unpassivated silicon (100) in the p(2×2) tilted-dimer structure, surface Si atom (bonded to 3 Si, and to F of the adsorbate; 0.3 Å below the adsorbate-free surface's top heavy atom; one of 3 alike) beside reacted SF6 (split into F3S (on Si) and 3 × F (on Si)), at a coverage of 0.85/nm²
functional: HSE06 ΔSCF on r2SCAN+rVV10 geometries
remark: its lab check passed, but had no case like this; other products may be lower
Si 2p3/2 core-level binding energy (CLBE, from the surface's pre-adsorption vacuum level, aligned to one measured peak): 105.51 eV
Si 2p3/2 CLS relative to the substrate component: 1.22 eV

β-Si3N4(0001) (6.0 NH2/nm², 6.0 NH/nm²), Si atom (in SiH3; bonded to 3 H, and to N of the surface) of the adsorbed product of the step N-H* + Si2H6 → N-SiH3* + SiH4, at a coverage of 0.67/nm²
functional: PBEsol ΔSCF on r2SCAN+rVV10 geometries
remark: its lab check passed, but had no case like this; the product may have lower forms
Si 2p3/2 core-level binding energy (CLBE, from the surface's pre-adsorption vacuum level, aligned to one measured peak): 105.11 eV
Si 2p3/2 CLS relative to the substrate component: 0.56 eV

dried a-SiO2 slab with a free OH coverage of 1.4 nm⁻² and strained Si exposed at the surface, surface Si atom (bonded to 3 O, and to O of the adsorbate; 1.3 Å below the adsorbate-free surface's top heavy atom) beside reacted AlMe2(OiPr) (inserted into a surface Si-O bond), at a coverage of 0.69/nm²
functional: r2SCAN ΔSCF on r2SCAN+rVV10 geometries
remark: its lab check passed, but had no case like this; one small patch, and a learned potential made the glass; the surface is metastable, as it has a lower form; other products may be lower
Si 2p3/2 core-level binding energy (CLBE, from the surface's pre-adsorption vacuum level, aligned to one measured peak): 109.39 eV
Si 2p3/2 CLS relative to the substrate component: 0.58 eV
Si 2p3/2 BE shift from the substrate line (initial-state part only): 0.66 eV
Si 2p3/2 final-state shift vs. the substrate line: -0.08 eV

Si-terminated bare CoSi2(111) surface (outermost trilayer Si-Co-Si), surface Si atom (bonded to 3 Co and 2 Si, and to O of the adsorbate; level with the adsorbate-free surface's top heavy atom) beside intact adsorbed CO2, at a coverage of 0.91/nm²
functional: PBEsol ΔSCF on r2SCAN+rVV10 geometries
remark: its lab check passed, but had no case like this
Si 2p3/2 binding energy (referenced to the Fermi level, calibrated to one measured line): 99.90 eV
Si 2p3/2 CLS relative to the substrate component: 0.33 eV

clean m-ZrO2(-111), Si atom (in H2ISi; bonded to 2 H and I, and to O of the surface) of reacted SiH2I2 (split into H2ISi (on O and Zr) and I (on Zr)), at a coverage of 0.75/nm²
functional: r2SCAN ΔSCF on r2SCAN+rVV10 geometries
remark: its lab check passed, but had no case like this; other products may be lower
Si 2p3/2 core-level binding energy (CLBE, from the surface's pre-adsorption vacuum level, aligned to one measured peak): 106.87 eV

bare, unpassivated NiSi(010) (space group No. 62, Pnma setting, b shortest), surface Si atom (bonded to 4 Ni and Si, and to O of the adsorbate; level with the adsorbate-free surface's top heavy atom) beside intact adsorbed MeOH, at a coverage of 0.89/nm²
functional: PBEsol ΔSCF on r2SCAN+rVV10 geometries
remark: its lab check passed, but had no case like this; the thin slab distorts; the surface is metastable, as it has a lower form
Si 2p3/2 binding energy (referenced to the Fermi level, calibrated to one measured line): 100.18 eV
Si 2p3/2 CLS relative to the substrate component: 0.41 eV

clean (001)-oriented C54 TiSi2 surface, Si atom (bonded to N and 3 C; one of 2 alike) of intact adsorbed SiMe3(NHSiMe3), at a coverage of 0.64/nm²
functional: PBEsol ΔSCF on r2SCAN+rVV10 geometries
remark: its lab check passed, but had no case like this; the thin slab distorts; the surface is metastable, as it has a lower form; a bond of the surface opens; the hole is probably overscreened in this small cell
Si 2p3/2 binding energy (referenced to the Fermi level, calibrated to one measured line): 101.60 eV
Si 2p3/2 CLS relative to the substrate component: 2.44 eV

Si0.5Ge0.5(100)-(2×1) slab whose dimer atoms each carry one H, surface Si atom (bonded to H, Si and Ge, and to C of the adsorbate; 0.1 Å below the adsorbate-free surface's top heavy atom) beside intact adsorbed 1,3-dimethylimidazol-2-ylidene, at a coverage of 0.82/nm²
functional: HSE06 ΔSCF on r2SCAN+rVV10 geometries
remark: one random arrangement of the alloy; at best metastable, as a reacted form is lower; a bond of the surface opens
Si 2p3/2 core-level binding energy (CLBE, from the surface's pre-adsorption vacuum level, aligned to one measured peak): 105.01 eV
Si 2p3/2 CLS relative to the substrate component: 1.01 eV